With PET-OMAD-S (machine-learned potential), we obtain for rhombohedral Zn$_{7}$S$_{2}$Se$_{3}$Te$_{2}$ (#160) an average volume per atom of 23.0 Å3/atom.

With PET-OMat-S (machine-learned potential), we obtain for tetragonal MoGaAs (#129) an average volume per atom of 16.1 Å3/atom.